Relaxed structures from a DFT study of one triplet O2 molecule in amorphous Y2O3

They can include metastable forms, forms that only their symmetry keeps from distorting, and reference structures, such as a clean host or a free molecule. Many lattices were held, and may come from another functional. Learned potentials proposed many of the starting structures, and made any amorphous part.

A cell of the film with one added O2 (65 O and 42 Y atoms, net moment 2 μB), relaxed in r2SCAN+rVV10:
107
Lattice="11.4473 -0.6291 -0.2426 -0.6372 11.466 -0.0217 -0.2428 -0.0227 11.6724" pbc="T T T"
Y 1.725 6.115 0.119
O 4.998 9.827 0.305
O 3.291 0.475 0.404
Y 10.226 1.68 0.533
O -0.292 6.942 0.455
O 2.472 3.894 0.561
O 7.79 9.092 0.612
Y 4.629 4.943 0.653
Y 0.518 11.062 0.675
Y 8.128 5.005 1.05
O 10.388 8.963 1.108
O 8.548 0.402 1.28
O 3.303 6.589 1.563
Y 6.116 8.024 1.565
Y 6.771 1.701 1.83
Y 2.949 2.25 1.88
Y 3.648 10.525 1.901
O 6.271 5.838 2.107
O 1.639 9.512 2.112
O 0.054 0.728 2.155
O 4.917 3.079 2.184
O 10.563 2.735 2.373
Y 8.955 10.135 2.371
Y -0.218 7.993 2.462
O 0.55 5.555 2.705
O 9.41 6.057 2.793
O 7.752 3.417 2.863
O 4.6 8.86 2.967
O 6.023 0.24 3.326
O 3.128 0.379 3.303
O 1.625 5.333 3.364
O 7.415 8.72 3.359
Y 3.226 7.307 3.635
O 2.17 2.884 3.739
Y 5.873 4.406 3.813
O 10.321 8.918 3.803
Y 9.743 4.033 3.894
Y 0.132 1.957 3.983
O 9.392 0.122 4.197
Y 1.132 10.321 4.27
O 1.199 7.92 4.388
Y 8.587 7.23 4.524
O 4.025 5.504 4.607
Y 5.88 9.634 4.644
Y 4.444 0.988 4.955
O 6.904 5.821 5.177
Y 7.855 1.243 5.289
O 0.082 3.708 5.258
O 0.715 0.406 5.454
O 5.937 2.774 5.52
Y 2.361 4.167 5.538
O 9.713 5.474 5.647
O 4.375 8.275 5.59
O 8.915 2.979 5.714
Y 9.636 10.262 5.814
O 2.587 10.793 5.917
O 6.12 -0.142 6.083
Y 0.124 7.263 6.214
O 9.857 8.037 6.244
O 3.145 2.208 6.285
O 7.38 9.242 6.32
Y 5.127 6.461 6.489
Y 7.849 4.542 6.847
O 1.021 5.379 7.02
O 9.075 0.376 7.094
Y 10.828 3.197 7.073
O 3.789 4.859 7.258
Y 3.463 9.375 7.348
Y 1.902 0.688 7.424
O 1.642 8.106 7.531
Y 4.75 2.872 7.703
O 7.014 6.47 7.838
Y 8.44 8.028 7.889
O -0.512 10.809 7.902
Y 6.608 10.95 7.941
O 0.445 2.216 8.373
O 9.241 3.913 8.431
O 4.315 7.403 8.43
O 6.435 3.979 8.496
Y 2.418 6.093 8.611
O 6.041 1.271 8.675
O 2.263 10.589 8.874
Y 10.502 0.012 9.146
O 3.247 1.971 9.119
O 10.143 7.181 9.078
Y 0.509 9.171 9.154
O 4.969 10.072 9.196
O 8.019 9.614 9.395
Y 6.044 5.781 9.742
O 0.654 5.018 9.946
Y 7.344 2.606 10.028
Y 4.395 0.403 10.12
Y 9.977 5.14 10.063
O 8.724 0.836 10.193
Y 1.657 3.042 10.209
O 3.569 5.136 10.254
O 1.932 7.742 10.348
Y 4.014 8.417 10.419
O -0.679 10.355 10.567
O 8.082 6.25 10.849
Y 9.186 8.216 11.013
O 0.244 1.625 11.166
Y 6.755 10.743 11.165
O 6.085 1.16 11.435
O 9.025 3.523 11.425
O 6.275 4.138 11.379
O 5.273 7.008 11.368

A cell of the film with one added O2 (65 O and 42 Y atoms, net moment 2 μB), relaxed in r2SCAN+rVV10:
107
Lattice="11.4473 -0.6291 -0.2426 -0.6372 11.466 -0.0217 -0.2428 -0.0227 11.6724" pbc="T T T"
O 9.467 6.165 -0.178
Y 2.122 6.285 0.034
O 3.834 0.952 0.218
O 0.905 2.174 0.184
O 5.18 9.853 0.236
O 1.788 10.201 0.226
O 6.946 1.039 0.336
O 9.142 3.189 0.264
Y 0.295 0.165 0.643
O 2.629 4.075 0.589
O 7.834 8.867 0.625
O 9.61 -0.125 0.796
Y 4.755 4.677 0.76
O 2.418 9.363 0.906
Y 8.233 5.02 1.136
O 10.6 8.809 1.104
Y 0.197 4.084 1.227
O 3.882 6.756 1.24
Y 5.986 7.932 1.428
Y 5.266 -0.095 1.713
O 0.752 6.168 1.66
Y 8.585 1.624 1.78
Y 2.787 2.113 1.837
O 6.336 5.658 2.08
O 4.74 3.057 2.26
Y 8.963 9.723 2.375
O 1.006 0.596 2.598
O 10.326 2.767 2.577
Y -0.301 7.684 2.767
O 4.654 9.085 2.777
O 9.231 5.895 2.98
O 3.589 0.345 3.112
O 1.549 3.391 3.111
O 1.563 8.65 3.246
O 7.8 3.057 3.335
Y 3.275 7.45 3.304
O 7.353 8.603 3.364
O 6.437 0.205 3.591
O 9.439 0.177 3.764
Y 5.863 4.116 3.788
O 10.431 8.888 3.849
Y 0.064 1.989 3.998
Y 1.198 10.609 3.99
Y 9.844 4.13 4.26
O 3.965 5.515 4.285
Y 5.746 9.504 4.605
O 0.38 6.235 4.683
Y 8.138 7.017 4.676
Y 4.513 0.92 4.961
Y 7.835 1.286 4.96
Y 2.024 4.512 4.966
O 6.703 5.498 5.234
O 3.988 8.268 5.308
O 0.633 0.497 5.419
O 0.099 3.56 5.567
Y 9.722 10.158 5.592
O 5.949 2.569 5.666
O 2.411 10.947 5.839
O 3.007 2.34 5.858
O 8.922 2.816 5.942
O 9.303 5.441 5.991
Y 4.898 6.439 6.202
O 6.659 8.073 6.165
O 9.446 8.072 6.18
O 5.12 10.969 6.213
Y -0.296 7.25 6.506
O 8.83 -0.121 6.758
O 3.042 5.061 6.879
Y 7.631 4.342 6.964
Y 3.407 9.473 7.075
Y 1.799 0.812 7.272
Y 10.659 3.04 7.297
Y 4.311 3.174 7.407
O 1.5 8.22 7.385
O 5.611 4.823 7.638
O -0.51 10.778 7.71
Y 8.116 7.95 7.87
Y 6.958 0.096 7.962
O 0.126 5.626 8.015
O 4.263 7.512 8.26
Y 2.269 6.328 8.445
O 0.223 2.093 8.629
O 8.906 3.508 8.708
O 7.746 6.021 8.69
O 2.332 10.718 8.742
Y 10.195 -0.211 8.805
O 5.859 1.874 8.759
O 3.019 2.105 8.847
O 10.204 7.4 8.975
Y 0.566 9.376 9.131
O 5.079 10.404 9.248
O 8.037 9.477 9.393
O 8.341 0.665 9.615
Y 9.927 5.295 9.579
Y 5.694 5.758 9.574
Y 4.286 0.656 9.903
O 3.374 5.15 10.049
Y 1.674 3.218 10.245
O 1.969 7.869 10.191
Y 7.524 2.567 10.296
Y 4.095 8.659 10.255
O -0.775 10.597 10.423
O 0.287 4.909 10.707
O 5.59 7.342 10.952
Y 9.256 8.246 10.971
O 6.327 4.317 11.139
Y 6.884 10.575 11.061

A cell of the film (63 O and 42 Y atoms), relaxed in r2SCAN+rVV10:
105
Lattice="11.4473 -0.6291 -0.2426 -0.6372 11.466 -0.0217 -0.2428 -0.0227 11.6724" pbc="T T T"
Y 1.919 6.125 0.04
O 4.93 9.804 0.317
O 3.243 0.475 0.376
O 2.65 3.915 0.445
Y 10.198 1.655 0.634
O -0.101 6.696 0.566
Y 4.762 5.034 0.655
O 7.771 9.135 0.661
Y 0.457 11.089 0.756
Y 8.192 4.985 1.064
O 10.38 8.867 1.108
O 8.494 0.383 1.344
O 3.403 6.635 1.591
Y 6.099 8.031 1.609
Y 3.176 2.325 1.779
Y 6.774 1.677 1.873
Y 3.577 10.527 1.889
O 11.326 0.008 2.012
O 5.075 3.191 2.061
O 6.353 5.835 2.135
O 1.619 9.446 2.17
O 10.861 2.745 2.365
Y -0.186 7.879 2.399
Y 8.887 10.08 2.404
O 9.518 5.914 2.779
O 7.825 3.363 2.89
O 4.626 8.954 2.984
O 5.653 0.339 3.209
O 2.73 0.472 3.217
O 7.398 8.553 3.372
O 2.631 3.082 3.709
Y 3.261 7.41 3.651
Y 0.678 2.041 3.834
Y 5.873 4.408 3.822
O 10.269 8.861 3.811
Y 9.833 3.88 3.887
Y 0.945 10.294 4.222
O 8.605 -0.307 4.31
O 1.141 7.682 4.309
Y 8.614 7.096 4.449
O 4.07 5.612 4.61
Y 5.973 9.731 4.617
Y 4.23 1.024 4.882
O 0.257 3.629 5.232
O 6.949 5.757 5.2
O 0.488 0.457 5.377
Y 7.688 1.282 5.461
O 5.839 2.733 5.477
O 4.36 8.347 5.548
Y 2.492 4.253 5.567
O 9.792 5.373 5.613
O 8.982 2.907 5.744
Y 9.459 10.243 5.791
O 2.399 10.798 5.812
O 5.927 -0.156 6.113
Y 0.108 7.26 6.206
O 9.753 7.982 6.196
O 3.057 2.219 6.349
Y 5.199 6.572 6.47
O 7.232 9.198 6.459
Y 7.945 4.555 6.872
Y 10.908 3.206 7.034
O 1.078 5.41 6.981
O 8.972 0.339 7.156
Y 1.75 0.676 7.345
O 3.893 4.905 7.287
Y 3.436 9.456 7.28
O 1.61 8.159 7.507
Y 4.774 2.846 7.699
O 7.076 6.449 7.853
Y 8.472 8.026 7.908
O -0.656 10.767 7.874
Y 6.516 10.85 7.962
O 4.308 7.526 8.312
O 0.382 2.172 8.409
O 9.379 3.98 8.414
O 6.512 3.925 8.475
Y 2.457 6.177 8.554
O 6.032 1.248 8.685
O 2.18 10.732 8.749
O 10.182 7.204 9.13
Y 10.417 -0.006 9.166
O 3.293 2.114 9.212
Y 0.516 9.224 9.174
O 4.873 10.08 9.24
O 7.963 9.604 9.437
Y 6.14 5.758 9.736
O 0.777 5.02 9.89
Y 4.335 0.412 10.114
Y 7.332 2.562 10.06
Y 10.081 5.13 10.115
Y 1.575 2.973 10.222
O 8.695 0.81 10.27
O 3.684 5.592 10.321
O 1.938 7.86 10.33
Y 4.085 8.309 10.412
O -0.696 10.396 10.599
O 8.213 6.228 10.888
Y 9.118 8.273 11.001
Y 6.685 10.75 11.206
O 0.192 1.617 11.259
O 6.325 4.169 11.33
O 9.047 3.486 11.443
O 5.544 7.076 11.358
O 6.039 1.171 11.465

A cell of the film with one added O2 (65 O and 42 Y atoms, net moment 2 μB), relaxed in r2SCAN+rVV10:
107
Lattice="11.4549 0.092 0.0889 0.0923 11.5717 -0.1249 0.0897 -0.1228 11.455" pbc="T T T"
Y 5.268 8.986 0.128
O 0.691 0.824 0.196
O 4.074 1.63 0.237
Y 2.945 5.977 0.449
O 6.633 10.871 0.39
O 7.101 5.193 0.49
Y 11.198 8.15 0.543
O 9.517 6.492 0.604
O 9.23 0.488 0.703
O 10.176 3.48 0.905
O 6.889 2.175 0.995
O 0.864 6.299 1.04
O 7.254 8.28 1.067
O 3.941 10.579 1.066
Y 5.467 3.831 1.494
Y 8.461 10.115 1.513
O 4.152 7.718 1.634
Y 5.244 0.635 1.843
Y 8.783 2.158 2.156
Y 10.914 5.176 2.234
Y 0.23 0.009 2.297
O 3.67 4.935 2.253
Y 7.775 6.556 2.313
O 10.544 9.55 2.296
O 1.354 7.956 2.753
Y 3.363 9.513 2.811
O 1.085 1.943 3.034
O 4.434 2.311 3.074
O 6.437 4.917 3.207
O 9.8 6.678 3.43
O 1.561 6.987 3.536
O 1.672 10.57 3.511
O 9.928 0.81 3.571
Y 2.612 3.59 3.648
Y 4.675 6.457 3.555
O 4.976 10.9 3.6
O 7.19 1.727 3.735
O 9.419 3.726 3.71
O 8.004 9.951 3.745
O 0.566 4.561 3.94
O 6.602 7.454 4.089
Y 9.917 8.788 4.385
O 3.863 8.36 4.622
Y 11.117 2.438 4.656
Y 7.414 3.732 4.755
Y 5.967 9.348 4.888
Y 8.207 0.265 4.96
Y 4.688 1.272 5.012
O 3.432 5.442 4.991
Y 10.49 5.531 5.461
O 0.369 8.669 5.536
O 3.005 2.716 5.629
Y 1.718 10.394 5.677
Y 2.215 7.151 5.897
O 0.395 0.62 5.979
O 5.812 2.949 6.012
O 9.369 7.396 6.021
O 6.437 11.536 6.13
O 9.264 10.292 6.297
O 3.271 0.17 6.395
O 8.554 4.766 6.416
O 11.28 3.538 6.537
O 8.777 1.765 6.656
Y 4.089 4.347 6.866
O 0.351 6.305 6.956
O 5.928 8.908 7.148
Y 7.679 6.702 7.219
Y 1.77 1.875 7.291
O 2.841 9.013 7.306
Y 10.325 0.277 7.556
O 3.027 6.19 7.585
Y 10.662 8.285 7.621
Y 6.731 1.96 7.741
O 5.719 5.834 7.659
Y 7.624 10.21 7.829
Y 9.703 3.527 7.973
Y 4.365 10.872 7.955
O 2.446 3.643 8.281
O 0.188 10.129 8.328
Y 4.519 7.57 8.408
O 8.563 8.366 8.47
O 5.245 3.27 8.649
Y 1.28 5.509 8.93
O 6.148 0.191 8.982
O 11.221 1.697 8.957
O 2.887 0.831 9.104
O 8.995 11.418 9.126
O 8.31 5.715 9.183
Y 1.83 8.83 9.365
O 7.959 2.882 9.501
O 10.851 4.385 9.628
O 11.574 7.549 9.624
Y 6.236 4.966 9.706
O 3.975 9.682 9.8
Y 3.641 2.864 10.038
O 2.894 7.012 10.038
O 6.066 7.402 10.032
Y 8.299 7.577 10.518
Y 10.79 11.026 10.465
Y 7.502 0.81 10.706
Y 0.343 2.671 10.754
O 1.939 4.071 10.901
Y 9.048 4.508 10.947
Y 2.885 11.434 10.998
O 4.654 4.517 11.09
O 9.62 9.246 11.139
O 1.14 9.692 11.252

A cell of the film with one added O2 (65 O and 42 Y atoms, net moment 2 μB), relaxed in r2SCAN+rVV10:
107
Lattice="11.4549 0.092 0.0889 0.0923 11.5717 -0.1249 0.0897 -0.1228 11.455" pbc="T T T"
O 1.068 9.749 0.022
Y 5.236 8.975 0.138
O 0.611 0.778 0.224
O 4.098 1.537 0.232
Y 2.991 5.918 0.4
O 6.553 10.87 0.429
O 7.136 5.205 0.468
Y 11.111 8.068 0.472
O 9.593 6.473 0.6
O 9.222 0.435 0.775
O 10.203 3.524 0.918
O 6.936 2.157 1.041
O 7.239 8.247 1.049
O 3.794 10.374 1.236
Y 5.557 3.832 1.518
O 1.217 6.877 1.502
O 4.205 7.565 1.474
Y 8.357 10.071 1.514
Y 5.155 0.544 1.911
Y 11.521 11.308 2.078
Y 8.868 2.209 2.165
O 3.76 4.964 2.234
Y 2.553 8.81 2.24
Y 7.851 6.533 2.299
O 10.411 9.418 2.257
O 2.558 1.228 2.362
Y 11.238 5.218 2.404
O 0.79 3.248 2.89
O 4.529 2.391 3.115
O 6.541 4.941 3.21
O 1.394 10.247 3.337
O 1.82 1.002 3.378
O 10.034 0.803 3.531
Y 4.728 6.54 3.488
O 9.78 6.638 3.453
Y 2.718 3.84 3.748
O 5.081 11.085 3.705
O 7.335 1.822 3.776
O 8.009 9.983 3.756
O 9.598 3.771 3.866
O 6.564 7.569 3.984
O 0.913 5.54 4.24
O 3.366 8.304 4.294
Y 9.926 8.752 4.42
Y 11.244 2.342 4.62
Y 7.47 3.762 4.794
Y 5.959 9.469 4.793
Y 8.264 0.291 4.964
O 3.702 5.424 4.999
Y 4.734 1.308 5.079
Y 10.426 5.516 5.468
Y 1.976 10.194 5.454
O 2.991 2.726 5.639
Y 2 6.858 5.647
O 0.385 8.637 5.586
O 0.531 0.477 5.927
O 9.33 7.382 6.034
O 5.873 2.965 6.057
O 6.443 0.004 6.268
O 9.291 10.259 6.28
O 3.328 0.149 6.408
O 11.337 3.475 6.435
O 8.536 4.726 6.515
O 8.874 1.703 6.674
Y 4.126 4.32 6.915
O 0.225 6.232 7.046
O 5.919 8.9 7.069
Y 1.807 1.786 7.301
Y 7.663 6.694 7.26
O 2.891 9.086 7.391
Y 10.433 0.17 7.493
O 2.95 6.158 7.463
Y 10.664 8.235 7.65
O 5.7 5.797 7.687
Y 6.801 1.935 7.763
Y 7.612 10.212 7.797
Y 9.794 3.427 7.955
Y 4.313 10.865 8.043
O 2.456 3.585 8.325
Y 4.463 7.536 8.311
O 8.555 8.376 8.472
O 11.592 10.146 8.551
O 5.254 3.198 8.682
O 11.247 1.659 8.917
Y 1.296 5.482 8.879
O 6.144 0.169 9
O 8.979 11.468 9.099
O 2.833 0.786 9.177
O 8.299 5.743 9.213
Y 1.837 8.83 9.412
O 7.986 2.885 9.515
O 10.881 4.339 9.615
O 0.144 7.418 9.602
Y 6.259 4.92 9.712
O 3.914 9.701 9.911
O 2.895 6.961 9.974
O 6.032 7.431 9.978
Y 3.641 2.81 10.065
Y 10.698 11.024 10.419
Y 8.231 7.574 10.497
Y 7.457 0.805 10.742
Y 0.344 2.651 10.787
Y 9.104 4.524 10.946
O 1.898 4.105 10.981
O 4.684 4.442 11.098
O 9.564 9.259 11.111
Y 2.854 11.389 11.127

A cell of the film (63 O and 42 Y atoms), relaxed in r2SCAN+rVV10:
105
Lattice="11.4549 0.092 0.0889 0.0923 11.5717 -0.1249 0.0897 -0.1228 11.455" pbc="T T T"
O 0.958 9.818 -0.074
Y 5.234 9.007 0.12
O 0.651 0.818 0.266
O 4.113 1.67 0.27
O 7.144 5.132 0.432
O 6.615 10.86 0.387
Y 2.963 6.027 0.492
O 9.502 6.499 0.453
Y 11.14 8.02 0.502
O 9.243 0.413 0.735
O 10.196 3.511 0.886
O 6.952 2.175 1.002
O 7.221 8.2 1.078
O 3.956 10.629 1.104
O 0.982 6.453 1.309
Y 5.519 3.858 1.475
Y 8.378 10.034 1.485
O 4.175 7.784 1.676
Y 5.275 0.663 1.876
Y 0.145 11.168 1.982
Y 8.894 2.145 2.125
Y 7.957 6.428 2.108
O 3.817 5.043 2.274
O 10.465 9.391 2.267
Y 11.258 5.011 2.389
Y 3.31 9.533 2.793
O 0.88 2.937 2.91
O 4.462 2.358 3.101
O 6.574 4.989 3.17
O 9.795 6.552 3.366
O 1.601 10.642 3.442
O 10.02 0.707 3.509
Y 4.843 6.527 3.624
O 4.902 10.916 3.632
O 7.285 1.714 3.687
Y 2.737 3.798 3.716
O 7.931 9.867 3.732
O 9.602 3.671 3.822
O 0.934 5.396 4.217
Y 9.885 8.68 4.372
Y 11.216 2.242 4.642
O 3.696 8.379 4.621
Y 7.453 3.695 4.718
O 6.552 7.366 4.846
Y 8.232 0.203 4.915
Y 4.657 1.286 5.038
O 3.685 5.42 4.991
Y 5.854 9.418 5.022
Y 10.445 5.457 5.424
O 0.387 8.578 5.475
O 2.972 2.718 5.632
Y 1.985 6.825 5.628
Y 1.815 10.251 5.69
O 0.479 0.503 6.001
O 5.828 2.948 5.988
O 9.405 7.318 5.979
O 6.483 11.538 6.074
O 9.272 10.244 6.253
O 3.294 0.161 6.433
O 11.3 3.44 6.43
O 8.484 4.703 6.411
O 8.815 1.696 6.617
Y 4.118 4.346 6.904
Y 7.547 6.717 6.936
O 0.235 6.201 7.009
Y 1.778 1.842 7.326
O 5.754 9.098 7.262
O 2.809 9.138 7.448
Y 10.349 0.211 7.524
O 2.922 6.197 7.459
Y 10.632 8.197 7.613
Y 6.765 1.972 7.722
O 5.646 5.869 7.677
Y 7.604 10.235 7.804
Y 9.738 3.48 7.919
Y 4.319 10.88 8.057
O 2.462 3.635 8.305
Y 4.405 7.575 8.343
O 8.474 8.333 8.333
O 11.574 10.146 8.454
O 5.276 3.281 8.66
O 11.238 1.641 8.94
Y 1.29 5.51 8.905
O 6.149 0.232 8.974
O 8.288 5.71 9.15
O 8.977 11.408 9.105
O 2.841 0.879 9.187
Y 1.791 8.855 9.43
O 8.036 2.82 9.457
O 10.894 4.328 9.57
Y 6.231 5.038 9.68
O 11.56 7.518 9.652
O 3.891 9.735 9.919
O 2.869 7.002 10.014
O 5.996 7.427 10.02
Y 3.658 2.906 10.067
Y 8.239 7.581 10.387
Y 10.736 11.001 10.424
Y 7.498 0.817 10.697
Y 0.372 2.657 10.764
Y 9.096 4.494 10.859
O 1.93 4.109 10.963
O 4.668 4.554 11.103
O 9.563 9.227 11.094
Y 2.78 -0.078 11.201

A cell of the film with one added O2 (65 O and 42 Y atoms, net moment 2 μB), relaxed in r2SCAN+rVV10:
107
Lattice="11.4605 0.2655 0.0945 0.2655 11.884 0.126 0.0944 0.126 11.3829" pbc="T T T"
O 10.146 7.901 0.33
O 10.345 11.218 0.358
O 7.247 8.772 0.541
Y 3.499 7.044 0.599
O 1.421 7.492 0.62
O 9.888 2.353 0.697
O 10.528 4.989 0.689
O 1.358 1.966 0.821
O 7.22 3.134 0.864
O 7.691 5.784 1.115
Y 2.829 0.413 1.197
Y 0.256 9.421 1.217
Y 6.096 1.324 1.317
Y 3.018 3.698 1.374
O 4.642 5.268 1.353
O 7.157 11.121 1.79
Y 0.268 6.041 1.875
Y 11.023 1.019 1.987
Y 9.028 3.955 2.018
Y 8.605 7.68 1.982
Y 5.516 9.487 1.954
O 1.498 10.949 1.998
O 4.115 1.975 2.203
O 3.727 8.216 2.531
O 1.46 4.427 2.773
Y 6.138 5.435 2.926
O 4.292 11.196 2.887
O 11.334 8.355 2.968
O 9.802 6.034 3.105
O 6.709 1.346 3.429
O 6.304 7.591 3.357
O 10.216 11.399 3.463
O 8.572 9.064 3.645
O 1.045 0.914 3.7
O 10.149 2.637 3.701
Y 8.012 11.273 3.846
O 7.764 4.394 3.918
O 1.719 6.791 3.882
Y 2.383 10.729 4.085
Y 4.55 1.243 4.278
Y 0.947 3.061 4.382
O 4.605 5.358 4.433
Y 4.092 7.463 4.473
Y 10.537 9.287 4.704
O 1.92 6.326 5.04
Y 10.641 0.747 5.105
Y 7.668 2.52 5.071
Y 9.463 5.349 5.133
O 2.912 2.621 5.213
Y 7.286 8.339 5.311
O 6.463 10.465 5.26
O 0.531 10.493 5.417
O 2.989 9.098 5.588
O 8.522 0.596 5.696
O 3.608 11.79 5.657
O 5.696 2.438 5.761
O 11.398 4.774 5.994
Y 4.327 4.057 6.19
O 5.357 8.016 6.208
O 8.891 9.662 6.303
O 0.339 1.71 6.391
O 11.31 8.026 6.393
O 8.438 6.736 6.49
O 8.829 3.723 6.586
Y 4.822 10.24 6.668
Y 2.374 1.226 6.987
Y 1.346 9.369 7.094
O 2.929 5.403 7.321
Y 0.846 5.965 7.315
O 5.568 5.287 7.515
Y 7.963 11.319 7.581
Y 10.746 3.363 7.793
Y 4.27 7.037 7.925
Y 9.509 8.327 7.88
Y 7.573 4.913 7.987
O 5.848 11.792 8.011
O 3.637 2.588 8.126
O 2.201 11.177 8.216
O 2.053 7.694 8.43
O 4.754 9.115 8.639
O 0.932 4.132 8.741
O 11.085 9.711 8.701
O 10.725 6.832 9.004
O 7.934 9.517 9.118
O 9.224 12.111 9.199
Y 5.262 1.603 9.348
O 6.837 3.265 9.317
Y 3.1 4.368 9.365
O 11.078 1.967 9.492
O 9.428 4.222 9.499
O 7.43 6.403 9.645
Y 11.416 11.679 9.697
Y 3.482 10.349 9.924
Y 0.588 7.946 10.025
O 4.576 6.372 10.059
Y 6.344 8.293 10.069
Y 8.644 2.225 10.289
Y 9.375 6.145 10.632
O 6.941 0.806 10.73
O 1.435 9.994 10.658
O 4.009 0.234 10.756
Y 0.241 3.336 10.823
O 4.447 3.273 10.841
Y 6.144 4.746 10.993
Y 8.35 10.818 11.117
O 2.015 4.915 11.231
O 4.633 9.051 11.409

A cell of the film with one added O2 (65 O and 42 Y atoms, net moment 2 μB), relaxed in r2SCAN+rVV10:
107
Lattice="11.4605 0.2655 0.0945 0.2655 11.884 0.126 0.0944 0.126 11.3829" pbc="T T T"
O 10.15 8.014 0.406
O 10.317 11.246 0.373
O 7.19 8.748 0.515
Y 3.48 6.927 0.579
O 1.412 7.493 0.582
O 9.974 2.432 0.713
O 10.619 5.097 0.732
O 7.314 3.065 0.834
O 1.356 2.101 1.088
O 7.749 5.746 1.077
Y 2.853 0.426 1.152
Y 0.287 9.432 1.227
Y 6.113 1.276 1.291
O 4.736 5.185 1.315
Y 3.075 3.728 1.552
O 7.139 11.07 1.809
O 1.453 11.061 1.937
Y 9.061 4.012 2.01
Y 0.32 6.172 2.017
Y 8.522 7.715 1.987
Y 5.428 9.384 1.98
Y 10.994 1.046 2.055
O 4.14 1.924 2.215
O 3.868 7.841 2.571
O 4.182 11.103 2.818
Y 6.134 5.548 2.928
O 1.599 4.656 2.963
O 0.395 8.239 3.057
O 9.853 6.205 3.171
O 6.56 7.634 3.228
O 6.74 1.332 3.406
O 10.224 11.436 3.514
O 10.128 2.708 3.739
O 8.688 9.082 3.653
O 0.962 0.931 3.775
O 7.792 4.468 3.887
Y 8.016 11.251 3.857
Y 2.277 10.751 4.065
Y 4.6 1.209 4.27
Y 0.92 3.105 4.407
O 4.635 5.266 4.359
Y 3.6 7.19 4.61
Y 10.586 9.274 4.699
Y 7.688 2.561 5.013
Y 10.605 0.775 5.193
O 2.882 2.586 5.195
Y 9.427 5.423 5.16
O 6.392 10.455 5.22
Y 7.189 8.35 5.255
O 2.855 9.096 5.517
O 0.466 10.538 5.526
O 3.592 11.79 5.553
O 8.471 0.623 5.713
O 5.704 2.517 5.682
O 11.371 4.803 5.991
Y 4.246 4.049 6.119
O 5.191 7.915 6.057
O 8.838 9.656 6.291
O 2.864 5.915 6.433
O 11.274 7.975 6.388
O 0.346 1.726 6.484
O 8.301 6.741 6.515
O 8.797 3.768 6.602
Y 4.69 10.2 6.63
Y 2.418 1.184 6.971
Y 1.334 9.347 7.103
Y 0.865 5.994 7.272
Y 7.923 11.295 7.568
O 5.278 5.117 7.743
Y 10.743 3.458 7.808
Y 4.199 7.039 7.877
Y 9.466 8.325 7.859
Y 7.437 4.88 7.974
O 2.619 10.94 7.97
O 5.81 11.772 7.967
O 3.701 2.614 8.053
O 2.053 7.613 8.471
O 4.82 9.036 8.603
O 1.067 4.216 8.691
O 11.078 9.743 8.691
O 10.701 6.866 9.014
O 7.924 9.479 9.131
O 9.203 12.087 9.196
Y 5.304 1.541 9.333
O 6.873 3.215 9.306
O 1.764 0.976 9.531
O 10.937 2.04 9.514
Y 3.285 4.308 9.473
O 9.437 4.268 9.53
O 7.412 6.342 9.639
Y 11.321 11.703 9.757
Y 3.54 10.302 9.918
Y 0.559 7.972 10.028
O 4.554 6.306 10.057
Y 6.316 8.225 10.067
O 2.207 1.987 10.208
Y 8.665 2.232 10.322
Y 9.384 6.176 10.646
O 1.436 10.031 10.61
O 6.974 0.778 10.718
O 4.538 3.183 10.885
Y 0.296 3.42 10.875
O 4.439 11.997 10.944
Y 6.231 4.7 11.036
Y 8.317 10.768 11.132
O 2.153 4.855 11.3
O 4.572 8.95 11.409

A cell of the film with one added O2 (65 O and 42 Y atoms, net moment 2 μB), relaxed in r2SCAN+rVV10:
107
Lattice="11.4605 0.2655 0.0945 0.2655 11.884 0.126 0.0944 0.126 11.3829" pbc="T T T"
O 10.097 8.177 0.449
O 10.319 11.358 0.371
O 7.129 8.733 0.458
O 1.539 1.998 0.618
O 10.036 2.475 0.574
Y 3.429 6.883 0.663
O 1.364 7.472 0.667
O 10.702 5.169 0.771
O 7.328 3.031 0.858
Y 2.858 0.341 1.134
O 7.872 5.688 1.159
Y 6.144 1.25 1.301
O 4.77 5.177 1.383
Y 11.649 9.737 1.43
Y 3.1 3.651 1.523
O 7.201 11.033 1.769
Y 10.873 0.961 1.857
Y 8.44 7.741 1.906
Y 5.461 9.367 2.008
Y 9.231 3.887 2.054
O 1.466 11.063 2.056
O 4.141 1.841 2.202
Y 0.36 6.188 2.2
O 3.683 8.179 2.788
O 4.228 11.04 2.823
O 1.002 2.329 2.899
Y 6.272 5.391 2.94
O 2.158 5.231 3.143
O 6.503 7.53 3.151
O 0.746 8.374 3.187
O 6.655 1.221 3.425
O 10.345 11.168 3.371
O 9.652 2.035 3.455
O 10.862 4.725 3.53
O 1.099 1.123 3.551
O 9.909 6.919 3.568
O 8.642 9.076 3.587
Y 8.094 11.222 3.803
O 7.966 4.41 3.895
Y 2.468 9.995 3.86
Y 4.555 1.025 4.266
O 4.913 5.186 4.536
Y 3.542 6.86 4.532
Y 1.244 3.793 4.679
Y 10.597 9.123 4.659
Y 10.662 0.699 5.011
Y 7.752 2.445 4.96
O 6.395 10.347 5.067
O 2.982 2.542 5.17
Y 9.485 5.399 5.214
Y 7.223 8.241 5.203
O 0.609 10.467 5.347
O 3.514 11.564 5.598
O 8.598 0.523 5.693
O 5.77 2.306 5.739
O 2.916 8.752 5.724
O 5.301 7.808 6.099
O 0.366 1.835 6.209
Y 4.413 3.869 6.219
O 11.345 4.914 6.256
O 8.835 9.59 6.263
O 2.772 5.648 6.394
O 11.291 7.995 6.47
O 8.804 3.698 6.597
O 8.299 6.694 6.595
Y 4.823 10.084 6.559
Y 2.342 1.12 6.895
Y 1.29 9.386 7.092
Y 0.857 6.046 7.472
Y 7.998 11.271 7.568
Y 10.765 3.373 7.792
Y 4.135 7.028 7.789
O 5.229 5.064 7.871
Y 9.452 8.301 7.876
O 5.856 11.691 7.909
Y 7.468 4.855 7.999
O 3.624 2.504 8.098
O 2.093 11.173 8.266
O 2.046 7.668 8.539
O 4.709 9.03 8.575
O 11.049 9.732 8.729
O 1.122 4.205 8.762
O 10.693 6.892 9.115
O 7.894 9.459 9.113
O 9.259 12.106 9.164
Y 5.285 1.458 9.3
O 6.878 3.174 9.313
O 11.162 2.008 9.448
O 9.447 4.247 9.489
Y 3.347 4.317 9.477
O 7.389 6.288 9.716
Y 11.447 11.71 9.695
Y 3.427 10.23 9.921
Y 6.23 8.19 10.042
O 4.51 6.365 10.092
Y 0.524 8.02 10.123
Y 8.687 2.184 10.276
O 6.961 0.725 10.693
Y 9.393 6.105 10.68
Y 0.364 3.446 10.803
O 1.389 10.044 10.772
O 4.287 11.993 10.8
O 4.544 3.169 10.9
Y 6.25 4.649 11.056
Y 8.356 10.73 11.086
O 2.236 4.896 11.341
O 4.51 8.929 11.456
